DFT results

We ran PET-MAD-S 1.6+D3(BJ) (machine-learned potential) on SnSSe (P-3m1) (+1.5% biaxial strain in the (0001) plane) (remark: without LO-TO splitting) and found that its highest zone-center phonon is 329 cm⁻¹.
When SnCd3Se2Te2 (Pm) is calculated with DFT-PBEsol, the computed band gap is 0.00 eV.
When Nb3Hf2N5 (I4/mmm) is calculated with SCAN, the computed band gap is 0.00 eV.
We ran GFN1-xTB (tight binding) on AlIn5N6 (Cm) and found that its volume is 16.5 Å³ per atom.
When HfSSe (P2/m) (+1.5% biaxial strain in the (100) plane) is calculated with rev-vdW-DF2 (remark: without LO-TO splitting), the highest zone-center phonon is 302 cm⁻¹.
When vanadium mononitride (I4/mmm) is calculated with DFT-PBE, the density of states within about 0.4 eV of the Fermi level is 0.839 states/eV per atom, the highest zone-centre vibration of the computed cell is 511.8 cm⁻¹ and the largest spin moment on one atom is 0.247 μB.
We ran DFT-PBEsol on A15 triniobium aluminide and found that its volume is 17.0 Å³ per atom.
When GeBi2SeTe3 (Imm2) is calculated with PET-OMat-S (machine-learned potential), the volume is 34.1 Å³ per atom.
When CuAsF4 (Cmmm) (at 3 GPa) is calculated with CHGNet 0.3.0 (machine-learned potential), the volume is 13.4 Å³ per atom.
When AlAgNi2 (Fm-3m) is calculated with MS2 (remark: doubtful: it includes the strain energy of another functional's geometry), the formation energy is -0.14 eV per atom.
We ran DFT-r2SCAN on Al2GaYN4 (C2/m) (+0.5% uniaxial strain along [100]) and found that its longest distance from Al to its first shell of neighbours is 2.238 Å and its mean transverse strain is -0.109 %.
We ran GW (G₀W₀@PBE) on PbZrBa2O6 (Fm-3m) (on the lattice of Ba2ZrTiO6) and found that its computed smallest direct gap is 4.254 eV.
We ran DFT-PBEsol on zinc-blende gallium(III) nitride (F-43m) and found that its static dielectric constant is 10.5. As measured, it has a static permittivity of 9.4 (zincblende, 300 K).
We ran DFT-PBEsol on Bi2AgCoY2 (R3m) and found that its volume is 23.5 Å³ per atom.
When CoFeBaAs2 (I-4m2) (-1.2% biaxial strain in the (100) plane) is calculated with DFT-PBE, the volume is 19.5 Å³ per atom.
When VTa2Si6 (C222) is calculated with DFT-PBE, the density of states within about 0.2 eV of the Fermi level is 0.424 states/eV per atom.
When AuCd3 (Pm-3m) is calculated with DFT-PBEsol, the density of states within about 0.2 eV of the Fermi level is 0.290 states/eV per atom, the shear modulus (Hill average) is 11.90 GPa, the Young's modulus (Hill average) is 34.14 GPa, the elastic constant C11 is 108.8 GPa, the elastic constant C12 is 77.00 GPa and the elastic constant C44 is 9.77 GPa.
We ran PET-MAD-S 1.6 (machine-learned potential) on Na2K3Cl5 (Immm) (+1% uniaxial strain along [010]) and found that its energy relative to the unstrained cell is 0.393 meV/atom and its uniaxial stress, positive in tension is 0.444 GPa.
When Ta2O5 (Pmm2) is calculated with DFT-r2SCAN, the lattice constant a is 3.839 Å, the lattice constant b is 7.335 Å, the lattice constant c is 6.198 Å, the density is 8.409 g/cm³, the mean distance to the nearest neighbour is 1.937 Å and the shortest distance from Ta to another atom is 1.920 Å. Measurements on Ta2O5 (phase not stated) find a density of 8.2 g/cm³ (printed as specific gravity).
When Cd5Zn5Sr2 (P-6m2) is calculated with DFT-PBE, the volume is 22.7 Å³ per atom.
We ran PBE+U on Cr8K2RbO17 (Cm) and found that its magnetic moment is 0.61 μB per atom.
We ran DFT-r2SCAN on Ge5Si3 (P3m1) and found that its formation energy is 0.02 eV per atom.
We ran DFT-PBE on L12 PtNi3 (Pm-3m) and found that its bulk modulus is 194 GPa.
When Na2H2OSe (Pm) is calculated with DFT (LDA), the volume is 14.5 Å³ per atom.
When GeSnO4 (P21/c) (-0.8% biaxial strain in the (001) plane) is calculated with PET-MAD-S 1.6 (machine-learned potential), the volume is 10.5 Å³ per atom.
When FeNi2O4 (Fd-3m) (+1% biaxial strain in the (001) plane) is calculated with WC (remark: doubtful), the computed band gap is 0.00 eV.
We ran DFT-PBEsol on Pt3Co3Fe2 (P-4m2) and found that its magnetic moment is 1.48 μB per atom.
We ran LDA+U on tetragonal BFO and found that its largest spin moment on one atom is 4.065 μB. Experiment gives BiFeO3 (R3c) an ordered moment of 3.75 μB (for Fe).
When TiO2 (P42/nmc) is calculated with WC (remark: doubtful: the cell is unstable against strain in DFT), the elastic constant C11 is 302.1 GPa, the elastic constant C12 is 330.2 GPa, the elastic constant C13 is 71.46 GPa, the elastic constant C33 is 207.3 GPa and the elastic constant C44 is -158.4 GPa.
We ran PET-MAD-S 1.6 (machine-learned potential) on SnBa2S4 (Ama2) and found that its shear modulus (Hill average) is 15.33 GPa, its Young's modulus (Hill average) is 39.50 GPa, its Poisson's ratio (Hill average) is 0.288, its longitudinal speed of sound in a polycrystal is 3.580 km/s, its transverse speed of sound in a polycrystal is 1.953 km/s and its elastic Debye temperature is 206.9 K.
When Zr2Si3O10 (C2) is calculated with MACE-MPA-0 (machine-learned potential), the formation energy is -3.04 eV per atom.
We ran DFT-PBE on MoW2Ta2 (I4mm) (+1% biaxial strain in the (001) plane) and found that its density of states within about 0.2 eV of the Fermi level is 0.524 states/eV per atom, its energy relative to the unstrained cell is 4.337 meV/atom and its mean in-plane stress, positive in tension is 4.426 GPa.